compound  space group  system  functional  result
ordered Mg0.25Zn0.75Te0.25S0.75  P3m1, no. 156  gap: HSE06, wavelength: 589, thickness: 500  an independent-particle absorption spectrum (r2SCAN+rVV10, shifted to HSE06's gap)  calculated height of the onset of absorption above the band gap 1.60 eV; refractive index at 589 nm 2.47; birefringence at 589 nm 0.029
Ca4Ni3V(P2O7)4  P1  gap: own, wavelength: 589, thickness: 500  r2SCAN+U  calculated height of the onset of absorption above the band gap 0.15 eV; calculated Kane energy of the transition across the least direct gap 0.00 eV; refractive index at 589 nm 1.74; birefringence at 589 nm 0.028